DFT results

Calculations on V3Ru2 (No. 123) (-2% biaxial strain in the (110) plane) with MVS yield an electronic density of states near the Fermi level (within about 0.2 eV) of 1.042 states/eV per atom.
With HSE06, we obtain for MoCoGaC (No. 164) an electronic density of states near the Fermi level (within about 0.2 eV) of 0.290 states/eV per atom.
With WC, we obtain for La2AlTe (R-3m) an electronic density of states near the Fermi level (within about 0.2 eV) of 0.639 states/eV per atom and an average Fermi velocity of 3.548 10⁵ m/s.
Calculations on NbRhAl5 (No. 123) with AM05 yield an electronic density of states near the Fermi level (within about 0.2 eV) of 0.487 states/eV per atom.
With PBEsol, we obtain for BiVH6 (No. 148) an electronic density of states near the Fermi level (within about 0.2 eV) of 0.680 states/eV per atom, a spin polarization P close to the Fermi level of 91.43 % and a maximum spin magnetic moment on a single atom of 1.694 μB.
With HSE06, we obtain for MoMn2Al5 (No. 139) (-4.5% uniaxial strain along [100]) an electronic density of states near the Fermi level (within about 0.2 eV) of 0.283 states/eV per atom, a spin polarization P close to the Fermi level of -27.94 %, a maximum spin magnetic moment on a single atom of 3.645 μB, an E(ε) − E(0) of 13.28 meV atom⁻¹ and a uniaxial stress σ (positive in tension) of -5.995 GPa.
Calculations on Mn3Fe2Pt (No. 156) with PBEsol (remark: not the ground state; doubtful) yield an electronic density of states near the Fermi level (within about 0.2 eV) of 1.234 states/eV per atom, a spin polarization P close to the Fermi level of 1.51 %, a Hill-averaged shear modulus GH of 139.8 GPa, an E_VRH of 347.2 GPa, a C11 of 478.8 GPa and a C12 of 137.9 GPa.
With rVV10, we obtain for FePt2Ni (No. 47) an electronic density of states near the Fermi level (within about 0.2 eV) of 1.124 states/eV per atom, an average Fermi velocity of 2.951 10⁵ m/s, a spin polarization P close to the Fermi level of -43.90 %, a maximum spin magnetic moment on a single atom of 3.046 μB, a MAE per atom (> 0 for easy axis) of -0.413 meV atom⁻¹ and a MCA energy density (+ easy axis, − easy plane) of -4.713 MJ/m³.
With rMS-RPBEl, we obtain for Nb4CrMn3 (P4/mmm) an electronic density of states near the Fermi level (within about 0.2 eV) of 0.563 states/eV per atom, a spin polarization P close to the Fermi level of -19.54 % and a maximum spin magnetic moment on a single atom of 0.278 μB.
Calculations on Pd2Zn3 (No. 164) with SCAN yield an electronic density of states near the Fermi level (within about 0.2 eV) of 0.354 states/eV per atom.
Calculations on Lu (P63/mmc) (+1.5% uniaxial strain along [11-20]) with r2SCAN yield an electronic density of states near the Fermi level (within about 0.2 eV) of 1.645 states/eV per atom, an average Fermi velocity of 3.044 10⁵ m/s, an E(ε) − E(0) of 1.675 meV atom⁻¹ and a uniaxial stress σ (positive in tension) of 1.174 GPa.
With PBEsol, we obtain for LaAg2Cd2 (I4/mmm) an electronic density of states near the Fermi level (within about 0.2 eV) of 0.701 states/eV per atom.
With LDA, we obtain for Li2MoF6 (No. 149) an electronic density of states near the Fermi level (within about 0.2 eV) of 0.857 states/eV per atom, a spin polarization P close to the Fermi level of 100 % and a maximum spin magnetic moment on a single atom of 1.616 μB.
With LDA, we obtain for Ti3NbRu2 (P4/mmm) (on the lattice of Ti3NbCo2) an electronic density of states near the Fermi level (within about 0.2 eV) of 0.571 states/eV per atom.
Calculations on PdAu3Ga6 (No. 156) (at 12 GPa) with r2SCAN yield an electronic density of states near the Fermi level (within about 0.2 eV) of 0.264 states/eV per atom.
With TPSS, we obtain for Pb2FeMoO6 (P4/mmm) an electronic density of states near the Fermi level (within about 0.2 eV) of 0.271 states/eV per atom, a spin polarization P close to the Fermi level of -57.37 % and a maximum spin magnetic moment on a single atom of 3.650 μB.
Calculations on Mg2Zr2AgPdIn2 (P-4m2) with WC yield an electronic density of states near the Fermi level (within about 0.2 eV) of 0.420 states/eV per atom.
Calculations on Pt2CuAl4 (I4/mmm) with LDA yield an electronic density of states near the Fermi level (within about 0.2 eV) of 0.303 states/eV per atom.
Calculations on Cr4Cu2CN (No. 25) with PBEsol yield an electronic density of states near the Fermi level (within about 0.2 eV) of 0.728 states/eV per atom and a maximum spin magnetic moment on a single atom of 0.682 μB.
Calculations on Pd2Ni3In2 (C2/m) with HSEsol yield an electronic density of states near the Fermi level (within about 0.2 eV) of 0.376 states/eV per atom.
Calculations on IrBi2 (No. 12) with AM05 yield an electronic density of states near the Fermi level (within about 0.2 eV) of 0.515 states/eV per atom.
With PBEsol, we obtain for LaFeAl2O6 (P4/mmm) (remark: not the ground state) an electronic density of states near the Fermi level (within about 0.2 eV) of 0.135 states/eV per atom, a spin polarization P close to the Fermi level of -83.36 % and a maximum spin magnetic moment on a single atom of 3.821 μB.
With LAK, we obtain for SrPdAs (No. 187) (remark: doubtful: the average over energy may be far from the value at the Fermi level itself, and can even change the other way) an electronic density of states near the Fermi level (within about 0.2 eV) of 0.479 states/eV per atom.
Calculations on Rb2AgRuF6 (Fm-3m) (on the lattice of Rb2KRuF6) with PBEsol (remark: doubtful: the average over energy may be far from the value at the Fermi level itself, and can even change the other way) yield an electronic density of states near the Fermi level (within about 0.2 eV) of 0.832 states/eV per atom.
With optB88-vdW, we obtain for RePd5 (No. 65) (+2.4% biaxial strain in the (001) plane) an electronic density of states near the Fermi level (within about 0.2 eV) of 0.950 states/eV per atom.
Calculations on LaCoSiP (No. 129) (on the lattice of LaIrSiP) with r2SCAN yield an electronic density of states near the Fermi level (within about 0.2 eV) of 0.433 states/eV per atom, a spin polarization P close to the Fermi level of 20.46 %, a Hill-averaged shear modulus GH of 44.73 GPa, an E_VRH of 108.8 GPa, a C11 of 173.0 GPa and a C12 of 43.79 GPa.
Calculations on a 2D sheet of MoReS4 with optB88-vdW yield an electronic density of states near the Fermi level (within about 0.2 eV) of 0.568 states/eV per atom.
Calculations on ZrTi2Nb6 (No. 12) with r2SCAN yield an electronic density of states near the Fermi level (within about 0.2 eV) of 1.555 states/eV per atom, a Hill-averaged shear modulus GH of 26.00 GPa, an E_VRH of 73.56 GPa, a ν (Hill average) of 0.415, a polycrystalline P-wave velocity of 4.879 km/s and a speed of sound (shear waves, polycrystal) of 1.862 km/s.
With PBEsol, we obtain for Ru2N (No. 141) an electronic density of states near the Fermi level (within about 0.2 eV) of 1.217 states/eV per atom.
Calculations on Cu3CS4 (I-42m) (-0.5% uniaxial strain along [001]) with r2SCAN (remark: doubtful: the average over energy may be far from the value at the Fermi level itself, and can even change the other way) yield an electronic density of states near the Fermi level (within about 0.2 eV) of 0.627 states/eV per atom.
Calculations on Sr2TaPt4Si3 (P-4m2) with HSE06 yield an electronic density of states near the Fermi level (within about 0.2 eV) of 0.372 states/eV per atom.
Calculations on Co3Pt (No. 139) (-4.5% uniaxial strain along [001], other dimensions held) with PBEsol yield an electronic density of states near the Fermi level (within about 0.2 eV) of 1.132 states/eV per atom, a spin polarization P close to the Fermi level of -55.01 %, a maximum spin magnetic moment on a single atom of 1.692 μB, a MAE per atom (> 0 for easy axis) of 0.108 meV atom⁻¹, a MCA energy density (+ easy axis, − easy plane) of 1.552 MJ/m³ and an orbital moment m_orb of the most strongly magnetic element of 0.057 μB. Measurements on unstrained Co3Pt (hexagonal, P63/mmc) find a magnetic anisotropy constant of 2 MJ/m³.